At the HSE06 on r²SCAN geometries level, Cd on Ga's site at the threading edge (a-type) dislocation in GaN in P63mc (Burgers vector 1/3⟨11-20⟩, line along [0001], glide plane (1-100), core structure: 5/7 ring, one defect per 10.4 Å of line) (remark: the same calculation in r2SCAN missed its lab check in Si) shows a binding energy to the dislocation (positive = attractive) at a Fermi level 1.6 eV above the VBM of 1.61 eV and a binding energy to the dislocation (positive = attractive) at a Fermi level 2.8 eV above the VBM of 1.40 eV.
At the HSE level, Rh on Hf's site in HfZrO4 in Pc (polar orthorhombic phase, Hf and Zr in alternate (001) planes, charge -2, spin 1/2, about C1 symmetry, nucleus: Zr with 7 O at 1.96 to 2.29 Å, 3.49 Å from the atom with the most spin) (remark: not checked against measurements) shows a quadrupole interaction constant eQV_zz/h for zirconium-91 of -42.7 MHz and a quadrupolar asymmetry parameter η_Q of 0.89.
At the HSE06 on r²SCAN+rVV10 geometries level, cubic zinc-blende AlN with 16.7% of the cations substituted by Ca and 16.7% by Sn (relaxed lattice parameters and positions (zero stress), one Al32Ca8Sn8N48 SQS, no configurational averaging) (remark: not checked against measurements) shows a VBM relative to wurtzite, aligned at the anions of -0.19 eV and a conduction-band offset relative to the wurtzite phase, aligned at the anions of 0.00 eV.
At the GGA-PBEsol level, rock salt Al0.75Sc0.25N with Si on 2.08% of the cation sites and C on 2.08% of the anion sites (stress-free, one quasi-random Al35Sc12SiCN47 cell) (remark: the same calculation in HSE06 missed its lab check) shows a calculated bandgap (counting any defect levels) of 1.59 eV.
According to HSE, oxygen vacancy near the HfSiO4/Si(001) interface (HfSiO4/Si(001) interface 1 (upper Si face), 2.7 Å into the a-HfSiO4, site coordinated by 2 Hf and 1 Si) (remark: one site in one model; includes a wider rearrangement of the stack; not converged with the cell's size; a lower structure may be missing; this method missed its lab check) has an effective U for charge state +1 of -0.73 eV.
According to r²SCAN-D4/SMD//B3LYP-D4, the aqueous oxidation of the Si-H bond of Si(OSiH3)3-H (a cluster model of silicon's native oxide) by H2SO5 (3 further explicit waters, etchant at 1 mol/L, its parts already together, multistep oxidation) (remark: this method missed its lab check) has a ΔG_RC relative to isolated reactants (T = 25 °C) of 30.9 kJ mol⁻¹, a ΔG of the adduct intermediate with respect to the separate reactants at 25 °C of 78.3 kJ mol⁻¹, a Gibbs energy of the second transition state relative to the separated reactants, H–O forms, Si–H breaks, O–O breaks and 2 H transfers, 25 °C of 81.3 kJ mol⁻¹ and a Gibbs energy ΔG of the post-reactive complex relative to the reactants at infinite separation (25 °C) of -426.4 kJ mol⁻¹.
According to detailed balance with unit sticking on RPBE//rev-vdW-DF2, Ru(acac)2(CO)2 adsorbed on Al-terminated RuAl(100) (acac: acetylacetonate) (remark: the same calculation in rev-vdW-DF2 missed its lab check on binding energies) has a log10 of the desorption rate constant in s⁻¹ at 200 °C of -3.0, a log10 of the desorption rate constant in s⁻¹ at 300 °C of 1.1 and a log10 of the desorption rate constant in s⁻¹ at 400 °C of 4.0.
At the RPBE on rescaled rev-vdW-DF2 geometries level, subsurface interstitial N under the Sc-terminated ScSi(010) surface (axes c < a < b, 1.7 N atoms/nm², most stable site up to 2.15 Å deep) (remark: the same calculation in rev-vdW-DF2 missed its lab check on pure metals; reference state: run without spin, though it may be magnetic) shows a relative energy (on-surface nitrogen taken as zero) of 0.51 eV.
At the r²SCAN level, HfSi2 in Cmcm (C49 structure, axes c < a < b, in tension along [010], other stresses relaxed) shows a bond distance r_Hf–Si (bond with the largest elongation, ε_tensile = 12.5%) of 3.191 angstrom, a bond distance r_Hf–Si (bond with the largest elongation, ε_tensile = 15%) of 3.253 angstrom, a bond distance r_Hf–Si (bond with the largest elongation, ε_tensile = 17.5%) of 3.324 angstrom, a bond distance r_Hf–Si (bond with the largest elongation, ε_tensile = 20%) of 3.409 angstrom, a bond distance r_Hf–Si (bond with the largest elongation, ε_tensile = 22.5%) of 3.494 angstrom and a bond distance r_Hf–Si (bond with the largest elongation, ε_tensile = 25%) of 3.575 angstrom.
According to HSE06 on r²SCAN geometries, an O atom (bonded to 2 Ga and 1 Zn; 3.05 Å from the defect) at an O vacancy holding one H (charge +1; as H on metal; the missing O was bonded to 3 Ga; nearest metals Ga at 1.9 Å, Ga at 2.4 Å, Ga at 2.8 Å, Zn at 2.9 Å and Zn at 3.4 Å) in amorphous GaZnO_x (Ga/Zn = 1/1) (remark: such values missed their lab check; a learned potential made the glass) has a ¹⁷O C_Q of 6.06 MHz.
According to r²SCAN, interstitial F diffusion in PtAl2 in Fm-3m (remark: not checked against measurements; the lowest interstitial has a host atom off its site, which may take a high barrier to reach; in the undisturbed crystal it would dissolve less, bind to vacancies more strongly and perhaps move faster; an unconverged hop may be higher; reaching this path from the most stable site may cost more) has a migration barrier for 3D diffusion without ZPE correction of 0.89 eV and an activation barrier for 3D migration including zero-point vibrational energy of 0.88 eV.
According to r²SCAN on HSE06 geometries, the B_Al-S_N complex in 2H-AlN (charge 0, spin 1/2, about Cs symmetry, nucleus: Al with 4 N at 1.87 to 1.93 Å, 3.09 Å from the atom with the most spin, mean of 2 alike) (remark: this charge is never the stable one; the sign means little, as η is near 1) has a ²⁷Al C_Q of 1.61 MHz.
At the r²SCAN on HSE06 geometries level, the F_O-F_O complex in HfO2 in Pca21 (charge -1, spin 1/2, on the O site with 3 Hf at a mean 2.10 Å and the O site with 4 Hf at a mean 2.18 Å, about C1 symmetry, nucleus: F with 3 Hf at 2.19 to 2.35 Å, 1 F at 2.24 Å and 3 O at 2.40 to 2.47 Å, part of the defect, 5.13 Å from the atom with the most spin) (remark: this charge is never the stable one; the electron may be partly the host's own) shows a ∫(ρ↑ − ρ↓) dV over the atom's Voronoi cell of 0.001 electrons.
At the HISS level, interstitial F next to interstitial F in InGaZnO4 in P2/m (with its cations ordered, net spin 1 μB at charge -1 and 0 μB at charge -2, in a metastable form at charge -2) (remark: one charge is never the lowest (negative U); from an extrapolated curve; such barriers missed their lab check, and real ones can be far lower) shows a classical hole-capture energy barrier from the crossing of the configuration-coordinate curves, initial charge -2 of 0.26 eV.
At the r²SCAN+rVV10 level, the ligand transfer F* + SiCl2(CH3)2 → Cl* + SiFCl(CH3)2, which hands Cl to a top Sc atom (originally bonded to 5 F) on fivefold site on the (100) surface of ScF3 (1.62 nm² slab cell) (remark: not checked against measurements) shows an energy of the deepest well located, relative to the separated reactants of -1.58 eV and a reaction energy from the most strongly bound state found to the separated products of 1.15 eV.
At the B3LYP-D4/C-PCM level, the third transition state in the aqueous cleavage of the Ti-N bond of Ti(NH2)3-NHTi(NH2)3 (a cluster model of a nitrogen-rich nitride of Ti) by H2O2 (keeping its O-O bond) (3 further explicit waters, etchant at 1 mol/L, a path on which the metal first binds the new group; at this point: Ti-O forms) shows an internuclear distance of the scissile Ti–N bond to the leaving group of 2.126 angstrom, an imaginary frequency (absolute value) of 148 cm^-1, a Ti···O distance for the bond being formed of 2.543 angstrom and a ∠(forming bond, bond to LG) of 85 °.
According to ωB97M-V/SMD//B3LYP-D4, the first TS for cleaving the Si-N bond of Si(NH2)2(OH)-NHSiH3 (silicon nitride cluster) with aqueous F⁻ (1 further explicit water, etchant at 1 mol/L, associative path; at this point: Si-F forms) has a bond order (Wiberg) of the Si–N linkage to the departing fragment of 0.73, a partial charge on the central Si from IAO population analysis of 1.77 e, a partial charge on the leaving nitrogen from intrinsic atomic orbital analysis of -1.19 e and a Wiberg bond index of the forming Si–F bond of 0.22.
According to HSE, O-vacancy defect near the interface between Al2SiO5 and GaN(0001) (3.3 Å into the amorphous Al2SiO5 from interface 2, the N face, (000-1), of GaN against Al2SiO5, at a site bonded to 1 Al + 1 Si, Fermi level at the VBM of GaN, against O2 molecules) (remark: one site in one model; a nearby site is lower; a lower state of another sort isn't counted; not checked against measurements) has an E^f (q = +1) of 3.94 eV.
According to r²SCAN, a substitutional fluorine impurity (F_O) in an amorphous oxide of In and Ga in the atomic ratio 1:2 (remark: a learned potential made the glass; not checked against measurements) has a standard deviation over sites of the Fermi level, counted upwards from the conduction band minimum, at which the ion takes two electrons and parts into a neutral O vacancy and a distant ion (charge +1) of 0.26 eV.
At the rev-vdW-DF2 level, the reaction SiH3N(CH3)2* → SiH2N(CH3)2* + H* on Si-terminated PtSi(011) (axes b < a < c) precovered with 3.8 PF3 per nm² (slab cell with a surface area of 1.58 nm²) (remark: this method missed its lab check on clean surfaces' barriers; counts from the reactant's rearranged layer) shows a transition-state energy relative to that on the clean surface, both referenced to the gas phase of 0.50 eV.
At the r²SCAN on PBEsol geometries level, randomly placed Pt atoms on Ni sites in NiAl in Pm-3m (50% of Ni sites, equivalent to 25.0 per 100 total lattice sites) shows an approximate Ni share of the projected DOS at the Fermi level of 53 %, an approximate Al share of the projected DOS at the Fermi level of 10 % and an approximate Pt share of the projected DOS at the Fermi level of 38 %.
At the harmonic transition-state theory on RPBE//rev-vdW-DF2 level, the reaction Si(CH3)3(OC(CH3)(CHC(CH3)(O)))* → acac* + Si(CH3)3* on Pt(111) (acac: acetylacetonate) shows a log10 k_b (s⁻¹ per site, unit coverages) at 300 °C of -2.0 and a log10 of the reaction probability per gas-surface collision at 300 °C of -27.5.
According to binary-encounter-Bethe (BEB) theory on Hartree-Fock orbitals with an ωB97M-V threshold, gaseous As(iPr)3 (name: triisopropylarsine) (remark: not checked against measurements) has an E(σ_max) for electron-impact ionization of 72 eV.
At the r²SCAN+rVV10 on rescaled rev-vdW-DF2 geometries level, interstitial nitrogen just below the copper (100) surface (5.1 N/nm² adlayer (3 per cell), weakest-bound atom placed in its most stable position at most 2.15 Å beneath the surface, all others adsorbed) (remark: the same calculation in rev-vdW-DF2 missed its lab check on pure metals; reference state: metastable, as a structure with two adatoms bonded lies lower) shows a relative energy (on-surface nitrogen taken as zero) of 0.97 eV.
According to r²SCAN+rVV10, P substituting for Ni at the coincidence interface of Pnma NiSi(010) with two sheets of graphene (substituting for Ni 1.3 Å from the interface plane, one solute atom per 1.13 nm², matched at 4:21 surface cells, rotated by 12.6°, graphene strained by 2.4% and 1%) (remark: not checked against measurements; an idealized interface, with no sites tried inside the graphene) has a segregation energy relative to a substitutional site in bulk NiSi (negative = favorable segregation) of -2.42 eV.
At the r²SCAN+rVV10//rev-vdW-DF2 level, the reaction HF* → F* + H* on Si-terminated MnP-type RhSi(011) (axes b < a < c) precovered with 10.1 F per nm² (slab cell with a surface area of 1.58 nm²) (remark: the same calculation in rev-vdW-DF2 missed its lab check on clean surfaces' barriers; the surface itself rearranges; the layer rearranges into a lower form than its reference; the layer has a lower arrangement that the search missed; counts from the reactant's rearranged layer; the top may be too high, as its layer is in a higher form than the reactant's; may include a further rebuilding of the surface) shows a reaction barrier measured from the adsorbed reactant of 0.49 eV.
At the r²SCAN level, the Al_B-Be_B complex in h-BN in P63/mmc (at the experimental lattice parameters, charge state -1) shows a net Bader charge of one nitrogen atom located 0.7 Å from the centre of the defect of -2.30 e, a net Bader charge of one boron atom located 1.8 Å from the centre of the defect of 2.23 e, a net Bader charge of one boron atom located 2.2 Å from the centre of the defect of 2.23 e, a net Bader charge of one nitrogen atom located 2.3 Å from the centre of the defect of -2.26 e, a net Bader charge of one nitrogen atom located 2.5 Å from the centre of the defect of -2.26 e and a net Bader charge of one nitrogen atom located 2.6 Å from the centre of the defect of -2.25 e.
At the r²SCAN+rVV10 level, a single Co adatom at a close-packed step of Au(100) (remark: this method missed its lab check on metal adatoms) shows an E_ads at the step foot (vs. free atom, negative = bound) of -3.922 eV.
According to DD-PBE0 on HSE06 geometries, C on O's site next to La on Al's site in alpha-Al2O3 in R-3c (charge +1, spin 1/2, about C1 symmetry, nucleus: Al with 4 O at 1.75 to 2.14 Å and 1 C at 1.94 Å, 1.94 Å from the atom with the most spin) (remark: this charge is never the stable one) has a ∫(ρ↑ − ρ↓) dV over the atom's Voronoi cell of 0.032 electrons.
At the HSE06-D3(BJ)//r²SCAN+rVV10 level, the reaction Ga(SCH3)2* + F* → Ga vacancy + GaF(SCH3)2(g) at a top Ga atom (originally bonded to 5 F) on fivefold site on the (01-12) surface of GaF3 (2.01 nm² slab cell) (remark: not checked against measurements; a state may be metastable) shows a desorption energy of the etching product of 4.20 eV.
At the transition-state theory on RPBE with r²SCAN+rVV10's prefactor level, a single Mo adatom on Al(111) with 0.25 ML Ru substituted into the top layer (remark: not checked against measurements; the adatom is only metastable, as it can enter the surface; a lower route may have been missed; a lower site may have been missed; the adatom is metastable, as it's lower once it enters or rearranges the surface; the adatom is partly embedded, or the surface buckles under it; functionals disagree on its spin; the added element's arrangement is assumed; the prefactor is assumed, and may be tenfold off; only a scale, as the barrier is under 3 kT) shows an atomic exchange rate per path, adatom with surface atom, at 25 °C of 1.1e+12 s⁻¹, an atomic exchange rate per path, adatom with surface atom, at 100 °C of 1.7e+12 s⁻¹, an atomic exchange rate per path, adatom with surface atom, at 250 °C of 2.6e+12 s⁻¹ and an atomic exchange rate per path, adatom with surface atom, at 400 °C of 3.4e+12 s⁻¹.
According to r²SCAN, the Ag_Zn-Si_Zn complex in zincite (ZnO) (in the q = +1 charge state) has a net Bader charge of one oxygen atom located 1.2 Å from the centre of the defect of -1.49 e, a net Bader charge of one oxygen atom located 2.3 Å from the centre of the defect of -1.49 e, a net Bader charge of one oxygen atom located 2.4 Å from the centre of the defect of -1.49 e, a net Bader charge of one oxygen atom located 2.7 Å from the centre of the defect of -1.24 e, a net Bader charge of one oxygen atom located 2.8 Å from the centre of the defect of -1.24 e and a net Bader charge of one oxygen atom located 3.2 Å from the centre of the defect of -1.49 e.